Simulation summary

1. TaSi2 [P6222], Cl trapped at a vacancy of Si: DFT-r2SCAN (remark: not checked against measurements) common logarithm of the vacancy content per matrix atom that puts half of the Cl in Cl–vacancy complexes at 100 °C -78.0, common logarithm of the vacancy content per matrix atom that puts half of the Cl in Cl–vacancy complexes at 400 °C -43.2, common logarithm of the vacancy content per matrix atom that puts half of the Cl in Cl–vacancy complexes at 800 °C -27.1
2. zirconium diboride [P6/mmm], Cl at a vacancy trap on the Zr sublattice: r²SCAN+rVV10 on rescaled r²SCAN geometries (remark: not checked against measurements) common logarithm of the vacancy content per matrix atom that puts half of the Cl in Cl–vacancy complexes at 100 °C -100.8, common logarithm of the vacancy content per matrix atom that puts half of the Cl in Cl–vacancy complexes at 400 °C -56.5, common logarithm of the vacancy content per matrix atom that puts half of the Cl in Cl–vacancy complexes at 800 °C -36.0
3. zirconium disilicide [Cmcm], Cl at a vacancy trap on the Si sublattice, energetically most favorable Si site: DFT-r2SCAN (remark: not checked against measurements; includes the vacancy's move to another kind of site) common logarithm of the vacancy content per matrix atom that puts half of the Cl in Cl–vacancy complexes at 100 °C -49.1, common logarithm of the vacancy content per matrix atom that puts half of the Cl in Cl–vacancy complexes at 400 °C -27.3, common logarithm of the vacancy content per matrix atom that puts half of the Cl in Cl–vacancy complexes at 800 °C -17.2
4. iridium monosilicide [Pnma], Cl at a vacancy trap on the Si sublattice: PBEsol on rescaled r²SCAN geometries (remark: not checked against measurements; the small cell strains the interstitial, raising its energy) common logarithm of the vacancy content per matrix atom that puts half of the Cl in Cl–vacancy complexes at 100 °C -60.7, common logarithm of the vacancy content per matrix atom that puts half of the Cl in Cl–vacancy complexes at 400 °C -33.9, common logarithm of the vacancy content per matrix atom that puts half of the Cl in Cl–vacancy complexes at 800 °C -21.4
5. pentatitanium trisilicide [P63/mcm], Cl at a vacancy trap on the Ti sublattice, energetically most favorable Ti site: RPBE on rescaled r²SCAN geometries (remark: not checked against measurements; includes the vacancy's move to another kind of site; a site further from the vacancy may bind it more) common logarithm of the vacancy content per matrix atom that puts half of the Cl in Cl–vacancy complexes at 100 °C -2.5, common logarithm of the vacancy content per matrix atom that puts half of the Cl in Cl–vacancy complexes at 400 °C -2.1, common logarithm of the vacancy content per matrix atom that puts half of the Cl in Cl–vacancy complexes at 800 °C -1.9
6. Nb4N3 [I4/mmm], Cl at a vacancy trap on the Nb sublattice, energetically most favorable Nb site: RPBE on rescaled r²SCAN geometries (remark: not checked against measurements) common logarithm of the vacancy content per matrix atom that puts half of the Cl in Cl–vacancy complexes at 100 °C -35.9, common logarithm of the vacancy content per matrix atom that puts half of the Cl in Cl–vacancy complexes at 400 °C -20.3, common logarithm of the vacancy content per matrix atom that puts half of the Cl in Cl–vacancy complexes at 800 °C -13.1